First-principles data

We ran BEEF-vdW on a substitutional Ge impurity at the Si site in diiron silicide (space group P-3m1) (1 out of 12) and found that its electronic density of states near the Fermi level (within about 0.4 eV) is 0.637 states/eV per atom, its spin polarisation near the Fermi level is 27.27 %, its total spin moment per cell is 24.17 μB and its max. atomic spin moment ms is 2.559 μB. We ran optB88-vdW on neutral interstitial H in BaSrMg4 (space group F-43m) (simulation box of 24 atoms) and found that its electronic density of states near the Fermi level (within about 0.4 eV) is 0.771 states/eV per atom. When NbW3S6Se2 (space group Imm2) is calculated with GFN1-xTB (tight binding), the electronic density of states near the Fermi level (within about 0.4 eV) is 0.509 states/eV per atom. When LaPt2B (space group P3212) is calculated with hybrid DFT (HSE06), the electronic density of states near the Fermi level (within about 0.4 eV) is 0.228 states/eV per atom. When MgYPd5AsP (space group P4mm) is calculated with DFT (LDA), the electronic density of states near the Fermi level (within about 0.4 eV) is 0.309 states/eV per atom. When Cu substituting for Ir (next to 12 Ir) in RuIr3 (space group P-6m2) (1 in 27) is calculated with hybrid DFT (HSE06), the electronic density of states near the Fermi level (within about 0.4 eV) is 0.796 states/eV per atom. When Ir3Ni7 (space group C2/m) is calculated with DFT (r2SCAN), the electronic density of states near the Fermi level (within about 0.4 eV) is 1.581 states/eV per atom. When Sr2IrGa2 (space group C2/m) is calculated with mBEEF, the electronic density of states near the Fermi level (within about 0.4 eV) is 0.647 states/eV per atom.